Calculated properties

[LDA] Te (Cmmm): DOS within ~0.4 eV of EF = 0.572 states/eV per atom, relative total energy (P3121 phase taken as zero) = 15.32 meV/atom
[MACE-MPA-0+D3(BJ) (machine-learned potential)] Ba2TiPbO6 (Amm2): ΔHf = -2.6 eV/atom
[PBE] zinc germanium arsenide (ZnGeAs2) (P-4m2): bulk modulus B = 59 GPa
[SevenNet-0 (machine-learned potential)] alumina (Al2O3) (R-3), biaxially strained by -1.5% in the (0001) plane: strain energy = 6.994 meV/atom, average in-plane stress (tensile positive) = -8.338 GPa